| crystal | symmetry | theory | result |
|---|---|---|---|
| B2 Co13 Nd3 | P6/mmm, no. 191 | r²SCAN | first-neighbor distance r(Co–B) 2.06 Å; dNN(Co–Co) 2.39 Å; first-neighbor distance r(Nd–Co) 2.93 Å |
| K2AgSbS4 | Pnn2 | r²SCAN+rVV10 | first-neighbor distance r(Sb–S) 2.35 Å; first-neighbor distance r(Ag–S) 2.48 Å; first-neighbor distance r(K–S) 3.16 Å |
| Sr2LaMg | P4mm | r²SCAN | first-neighbor distance r(La–Mg) 3.42 Å; first-neighbor distance r(Sr–Mg) 3.64 Å; first-neighbor distance r(Sr–La) 3.97 Å |
| Ca3 Ce2 N6 Pu1 | C2/m, no. 12 | r²SCAN | first-neighbor distance r(Pu–N) 2.34 Å; first-neighbor distance r(Ce–N) 2.41 Å; first-neighbor distance r(Ca–N) 2.57 Å |
| Br1 Hg3 Sb1 | R-3c, no. 167 | r²SCAN+rVV10 | first-neighbor distance r(Hg–Sb) 2.82 Å; first-neighbor distance r(Hg–Br) 3.08 Å |
| C1 N1 Si2 V4 | P-3m1, no. 164 | r²SCAN | first-neighbor distance r(V–N) 2.01 Å; first-neighbor distance r(V–C) 2.03 Å; first-neighbor distance r(V–Si) 2.53 Å |
| Cs1 I1 Mn1 O6 | P312, no. 149 | r²SCAN | first-neighbor distance r(I–O) 1.89 Å; first-neighbor distance r(Mn–O) 1.90 Å; first-neighbor distance r(Cs–O) 3.05 Å |
| K3La2SmS6 | C2/m | r²SCAN+rVV10 | first-neighbor distance r(Sm–S) 2.83 Å; first-neighbor distance r(La–S) 2.90 Å; first-neighbor distance r(K–S) 3.20 Å |